Simulation summary

We ran PBEsol on HSE06 geometries on a substitutional Ru impurity at the Al site (Ru_Al) in sapphire (Al2O3) (charge 0, spin 1/2, about C3 symmetry, nucleus: Al with 6 O at 1.85 to 1.97 Å, 2.81 Å from the atom with the most spin, mean of 3 alike) (remark: the isotropic part lacks core polarization) and found that its ²⁷Al Fermi contact coupling A_iso is 7.13 MHz and its axial part b of the aluminum-27 hyperfine interaction (A∥ = A_iso + 2b) is 0.82 MHz.

When the reaction Rh(EtCp)(CO)2* → Rh(cyclo[C(CHCH3)CHCHCHCH])(CO)2* + H* on Rh(111) precovered with 1.3 (EtCp) per nm² (A = 1.57 nm²) is calculated with harmonic transition-state theory on optB88-vdW//rev-vdW-DF2 (remark: the same calculation in rev-vdW-DF2 missed its lab check on clean surfaces' barriers; may be too fast, as any rise to the separated fragments isn't counted), the log10(kf/s⁻¹) at 200 °C is 6.9, the log10(kf/s⁻¹) at 300 °C is 7.9, the log10(kf/s⁻¹) at 400 °C is 8.6 and the log10(reaction probability per collision from the gas) at 300 °C, site blocking by the layer ignored is 0.0.

We ran r2SCAN + defect scattering theory on a pair made of a vacancy on the Zr sublattice and an interstitial C atom (V_Zr–C_i) in Al3Zr [I4/mmm] (tetragonal D0₂₃ phase, Pearson symbol tI16) (remark: not checked against measurements; another form has nearly the same energy) and found that its Δρ0,avg/c in the dilute limit is 39.2 μΩ cm per at.%, its specific residual resistivity along the a axis (dilute limit) is 30.3 μΩ cm per at.% and its residual resistivity increase per at.% of defects along [001], dilute limit is 57.2 μΩ cm per at.%.

We ran PBEsol on HSE06 geometries on Nb on Zr's site next to interstitial F in monoclinic ZrO2 [P21/c] (charge -1, spin 1/2, about C1 symmetry, nucleus: Zr with 7 O at 2.06 to 2.24 Å, 3.42 Å from the atom with the most spin) (remark: not checked against measurements) and found that its quadrupole interaction constant eQV_zz/h for zirconium-91 is -25.9 MHz.

We ran r2SCAN+rVV10//rev-vdW-DF2 on the reaction MoH2Cp2* → MoH2(Cp)* + (Cp)* on Mo(110) precovered with 1.7 (Cp) per nm² (A = 1.75 nm²) (remark: the same calculation in rev-vdW-DF2 missed its lab check on clean surfaces' barriers; an adsorbate's ring lies on the surface, and has nearly left its metal) and found that its activation barrier relative to the adsorbed reactant is 0.33 eV.

When 4-layer GaSe with AbbA BccB CaaC AccA stacking (bottom-up stacking notation, uppercase anions) is calculated with HSE06-D3(BJ) on r2SCAN+rVV10 geometries (remark: not checked against measurements), the potential step ΔV (upper minus lower vacuum) is -31.5 mV and the perpendicular 2D polarization P⊥ (positive from bottom to top) is -0.279 pC/m.

When an F atom (in F3S; bonded to S; F-S 1.59 Å; one of 2 alike) of reacted SF4 (split into F3S (on O) and F (on Hf)) on (-111)-oriented monoclinic HfO2 after surface hydroxylation (2.3 × 10¹⁴ terminal and 2.3 × 10¹⁴ bridging OH groups/cm²) (surface coverage 0.76 nm⁻²) is calculated with HSE06 ΔSCF on r2SCAN+rVV10 geometries (remark: not checked against measurements; other products may be lower), the F 1s binding energy shift with respect to the mean F bonded to S in the free SF4 molecule (4 atoms) is -1.50 eV.

We ran hybrid DFT (HSE06) on an interstitial W atom (W_i) in AsGa (charge +3, spin 3/2, about Td symmetry, nucleus: W with 4 Ga at 2.69 to 2.70 Å and 6 As at 2.80 to 2.81 Å, part of the defect and with the most spin) (remark: transition-metal guests' couplings missed their lab check; much of the isotropic part may be the PAW potential's error; the PAW potential made test molecules' isotropic parts too large; the orbital term is left out, and may be large; the isotropic part lacks core polarization; in a test radical the isotropic part was over 25% off the all-electron value) and found that its isotropic component of the ¹⁸³W hyperfine interaction is -70.2 MHz.

When CoAl [Pm-3m] (in uniaxial strain normal to (110), lateral lattice held) is calculated with DFT (PBEsol), the true axial stress σt under 1.2% tensile strain is 4.31 GPa, the true axial stress σt under 3% tensile strain is 10.2 GPa, the true axial stress σt under 6% tensile strain is 18.4 GPa, the true axial stress σt under 9% tensile strain is 24.8 GPa and the true axial stress σt under 12% tensile strain is 29.6 GPa.

When an O atom (bonded to 1 In and 3 Zn; 3.22 Å from the defect) at an O vacancy holding one H (charge +1; as H on metal; the missing O was bonded to 4 Zn; nearest metals Zn at 1.9 Å, Zn at 2.0 Å, Zn at 2.1 Å, Zn at 3.1 Å and Zn at 3.1 Å) in amorphous In-Zn-O with In:Zn = 1:5 is calculated with DFT (r2SCAN) (remark: such values missed their lab check; a learned potential made the glass), the ¹⁷O quadrupolar coupling constant C_Q is -1.63 MHz and the electric field gradient asymmetry parameter is 0.76.

When an In atom (with a share of the trapped electrons; neighbours O at 2.13, 2.22, 2.25 and 2.27 Å; nearest metal In at 3.02 Å; 1.81 Å from the defect) at an O vacancy (charge 0; the missing O was bonded to 3 In; nearest metals In at 1.8 Å, In at 1.9 Å, In at 2.2 Å, Zn at 3.4 Å and Zn at 3.5 Å) in amorphous In-Zn oxide (In:Zn = 5:1) is calculated with r2SCAN ΔSCF (remark: not checked against measurements; a learned potential made the glass; it may ionize in a larger cell; includes a lasting rearrangement of the glass), the In 3d core-level shift (CLS) from the mean In binding energy in the pristine film is -0.39 eV.

When an O atom (bonded to 4 In; 2.62 Å from the defect) at an O vacancy holding one H (charge +1; as H on metal; the missing O was bonded to 4 In; nearest metals In at 2.0 Å, In at 2.3 Å, In at 2.4 Å, In at 2.5 Å and In at 3.3 Å) in amorphous In-Ga-O with In:Ga = 2:1 is calculated with DFT (r2SCAN) (remark: such values missed their lab check; a learned potential made the glass; includes a lasting rearrangement of the glass), the ¹⁷O quadrupolar coupling constant C_Q is 1.92 MHz and the electric field gradient asymmetry parameter is 0.60.

We ran r2SCAN with HSE06 band edges on a substitutional Co impurity at the Sn site (Co_Sn) in O4SnZn2 [P4122] (remark: less sure for a partly filled d or f shell; the host's gap may be too narrow; this method missed its lab check) and found that its (+1/0) donor level above the valence band is 0.96 eV, its (+1/0) donor level below the conduction band is 2.31 eV, its (0/−1) acceptor level above the valence band is 1.99 eV and its (0/−1) acceptor level below the conduction band is 1.28 eV.

When an O atom (bonded to 3 Ga; 4.00 Å from the defect) at an O vacancy (charge 0; the missing O was bonded to 2 In and 2 Ga; nearest metals Ga at 1.0 Å, Ga at 2.2 Å, In at 2.2 Å, In at 2.8 Å and Ga at 3.2 Å) in amorphous In-Ga oxide (In:Ga = 1:5) is calculated with DFT (r2SCAN) (remark: not checked against measurements; a learned potential made the glass; with the core hole its sign may differ), the O 1s BE shift (initial state only) vs. mean O BE of the defect-free film is 0.56 eV and the initial-state contribution to the O 1s binding energy shift, referenced to the same atom with no defect present is 0.44 eV.

We ran hybrid DFT (HSE06) on a pair made of an interstitial F atom and a substitutional In impurity at the Ga site (F_i–In_Ga) in GaN (charge 0, spin 1/2, about C1 symmetry, nucleus: F with 2 Ga at 1.86 to 2.01 Å, part of the defect, 2.19 Å from the atom with the most spin) (remark: this charge is never the stable one; in a test radical the isotropic part was over 25% off the all-electron value) and found that its principal fluorine-19 hyperfine coupling closest to zero is 141 MHz, its ¹⁹F principal hyperfine coupling constant (intermediate in magnitude) is 142 MHz, its largest-magnitude principal value of the ¹⁹F hyperfine tensor is 538 MHz and its core-electron contribution A1c to the ¹⁹F Fermi contact term is -87.6 MHz.

We ran DFT (r2SCAN) on a Zn atom (bonded to 4 O; 3.22 Å from the defect) at an O vacancy holding one H (charge -1; as H on metal; the missing O was bonded to 1 Ga and 2 Zn; nearest metals Ga at 1.6 Å, Zn at 1.7 Å, Zn at 2.3 Å, Zn at 3.1 Å and Zn at 3.2 Å) in In-Ga-Zn oxide (amorphous, 1:1:4 metal atomic ratio) (remark: such values missed their lab check; a learned potential made the glass; metals trap two of the electrons, and in HSE06 such forms are almost never as stable as charge +1; the sign means little, as η is near 1) and found that its zinc-67 quadrupolar coupling C_Q is 15.1 MHz and its electric field gradient asymmetry parameter is 0.95.

We ran r2SCAN+rVV10//rev-vdW-DF2 on the reaction Zr(N(CH3)2)3Cp(g) + 2 SiH3CH3(g) → ZrSi2(s) + 3 CH3NCH2(g) + 7/2 C2H4(g) + 3 H2(g) (remark: this method missed its lab check, putting depositions too far uphill) and found that its reaction energy without zero-point or thermal corrections is 6.26 eV, its Gibbs free energy of reaction at 200 °C and 1 bar partial pressure of each gas is 1.48 eV, its Gibbs free energy of reaction at 300 °C and 1 bar partial pressure of each gas is 0.59 eV and its Gibbs free energy of reaction at 400 °C and 1 bar partial pressure of each gas is -0.31 eV.

We ran PBE0-D3(BJ)/SMD//B3LYP-D4 on the aqueous reaction with reactants H3PO4 and Ge(OH)3(NHGeF3) and products P(O)(OH)2(OGeF3) and Ge(OH)3(NH2) (1 mol dm⁻³ in pure water, undissociated forms, no explicit solvent) (remark: checked against only a few measurements) and found that its reaction Gibbs energy ΔrG at 25 °C is 21.2 kJ mol⁻¹.

When a vacuum-separated ZrO2 (111) slab containing 6 cation planes and constructed from the non-centrosymmetric orthorhombic structure (space group Pca2_1) (polarization along c, 1 OH⁻ added on the face P points toward and 1 H⁺ on the face it points away from, 1 Sr replacing Zr with 1 O vacancy per 46 Å² cell, dopants in the middle of the film) is calculated with r2SCAN+rVV10 (remark: not checked against measurements; the doped film is only metastable), the energy of solution of rock-salt SrO with formation of monoclinic ZrO2 is 1.165 eV per Sr.

We ran DFT (r2SCAN) on N on O's site next to a vacancy of Zn in wurtzite ZnO [P63mc] (net spin 1 μB at charge 0 and 2 μB at charge -1, in a metastable form at charge 0) (remark: one charge is never the lowest (negative U); may be a broken-symmetry spin state; such values missed their lab check) and found that its reorganisation energy λ for q = 0, starting at the q = -1 equilibrium geometry is 0.24 eV, its HR factor, q = 0, starting at the q = -1 geometry is 4.3, its accepting-mode phonon energy ħΩ for charge state 0, along the 0/-1 configuration coordinate is 22 meV, its reorganisation energy λ for q = -1, starting at the q = 0 equilibrium geometry is 0.25 eV, its HR factor, q = -1, starting at the q = 0 geometry is 4.6 and its accepting-mode phonon energy ħΩ for charge state -1, along the 0/-1 configuration coordinate is 26 meV.

When the band of the O-H stretch of hydrogen-bonded OH bonded to Ga and In (one mode per cell) at the reacting site after the step O-H* + O-SiH2(NEt2)* → (O)2SiH2* + HNEt2 (earlier: SiH2(NEt2)2 binds at O-H and loses NEt2 as HNEt2) on a-InGaZnO4 with 6.9 surface OH sites per nm² (simulation cell of 1.2 nm²) is calculated with rev-vdW-DF2 (remark: such values missed their lab check in r2SCAN+rVV10; one small patch, and a learned potential made the glass; the product may have lower forms), the harmonic wavenumber is 3161 cm-1.

We ran hybrid DFT (HSE06) on an interstitial Ar atom (Ar_i) in orthorhombic Sb2Se3 (remark: this charge state isn't settled) and found that its Ar–Se nearest-neighbour bond length for charge 0 is 3.04 Å and its Ar–Se nearest-neighbour bond length for charge -2 is 3.08 Å.

When the band of the O-H stretch of OH bonded to three Ti (4 modes per cell) on O-terminated TiN(111) (a full O layer at the next N sites) with H on 1/3 of the O atoms (simulation cell of 0.9 nm²) is calculated with r2SCAN+rVV10 (remark: such values missed their lab check in r2SCAN+rVV10; an idealized termination), the intensity-weighted ⟨ν̃_harm⟩ is 3781 cm-1, the anharmonic wavenumber ν̃_anh (Morse approximation) is 3588 cm-1 and the harmonic vibrational frequency upon H-to-D isotopic substitution is 2753 cm-1.

We ran DFT (PBEsol) on a single Ni adatom at a close-packed step on the Ir(100) surface (remark: the same calculation in r2SCAN+rVV10 missed its lab check on barriers; functionals disagree on its spin) and found that its upper-terrace surface diffusion activation energy, hop mechanism is 0.908 eV, its diffusion barrier for hopping along the lower step edge is 0.835 eV, its descent saddle-point energy for the hop mechanism, relative to the upper-edge adsorption site is 1.185 eV, its step-edge (Ehrlich–Schwoebel) barrier for interlayer hopping, descent saddle minus terrace saddle is 0.243 eV, its Eex for descent of the step (from the upper edge) is 1.747 eV and its EES (exchange), descent saddle relative to terrace saddle is 0.806 eV.